Simulation summary

crystal & case & theory & remark & result \\
\hline
interstitial H near the interface of Si$_3$N$_4$ on the polar faces of GaN & a-Si$_3$N$_4$ on Ga-face GaN(0001), interface 1, 2.7 Å into the a-Si$_3$N$_4$, 1 N neighbours for q = +2, 1 Si for q = -1 & HSE06 & one site in one model; the defect moves or rebonds away from this site & net spin moment (charge state +1) 0.00 μB; length of the H atom's shortest bond, to N (charge state +1) 1.038 Å; intrinsic atomic orbital (IAO) charge of the H atom (charge state +1) 0.31 e \\
O vacancy with added NH near the interface of SiO2 on the polar faces of 4H-SiC & a-SiO$_2$, 0.7 Å from interface 2 with the C-terminated (000-1) face of 4H-SiC & HSE06 & one site in one model; its rebonding leaves an atom further out short of a bond & net spin moment (charge state -1) 1 μB; largest Hirshfeld spin of one atom, on C (charge state -1) 0.54 μB \\